Simulation summary

compound	symmetry	method	net moment [μB per atom]
CaCr2F10 (calcium chromium fluoride)	No. 5	r2SCAN+U	0.0